DFT results

Boltzmann equation in r²SCAN+rVV10, with Mg's mass set to 112.4 run on MgCd2Te3 (magnesium cadmium telluride) (space group Cc, no. 9), temperature: 300, mass of: Mg, mass: 112.4 finished: four-phonon contribution to the total scattering rate of heat-carrying phonons at 300 K with one element's mass modified (BTE, r2SCAN) = 29.5 %, mean free path Λ_50 at which the normalized cumulative κ_lat reaches 0.5 (r²SCAN BTE, one element's mass modified, T = 300 K) = 132.6 nm, κ_L along a at 300 K (BTE, r2SCAN, one element's mass modified) = 4.43 W/(m K), κ_l,b (300 K, BTE, r2SCAN, mass substitution on one element) = 4.28 W/(m K), c-axis lattice thermal conductivity at 300 K from the Boltzmann transport equation in r2SCAN with the atomic mass of one element altered = 4.59 W/(m K)